Calculated properties

At the PBEsol on HSE06 geometries level, N on Ge's site next to interstitial O in diamond-cubic Ge in Fd-3m (at the measured lattice, charge 0, spin 1/2, about C1 symmetry, nucleus: Ge with 4 Ge at 2.45 Å, 4.01 Å from the atom with the most spin) (remark: the isotropic part lacks core polarization) shows an isotropic ⁷³Ge hyperfine constant of -16.2 MHz and a ⁷³Ge dipolar hyperfine constant T (A∥ = a_iso + 2T) of -1.63 MHz.
According to HSE06, Au on Ge's site in rutile GeO2 in P42/mnm (charge 0, spin 1/2, about C2h symmetry, nucleus: Ge with 6 O at 1.86 to 1.91 Å, 3.47 Å from the atom with the most spin, mean of 4 alike) (remark: the isotropic part lacks core polarization) has an isotropic ⁷³Ge hyperfine constant of -1.45 MHz and a ⁷³Ge dipolar hyperfine constant T (A∥ = a_iso + 2T) of -0.14 MHz.
At the HSE06 level, the Ga-H pair (Ga_Si–H_i) in zinc-blende Si0.5Ge0.5 (an ordered alloy, charge -1, spin 1/2, about Cs symmetry, nucleus: Ge with 4 Si at 2.39 to 2.40 Å, 5.8 Å from the atom with the most spin, mean of 2 alike) (remark: this charge is never the stable one; probably depends on the cell's size; the isotropic part lacks core polarization) shows an isotropic ⁷³Ge hyperfine constant of -17.7 MHz and a ⁷³Ge dipolar hyperfine constant T (A∥ = a_iso + 2T) of -0.25 MHz.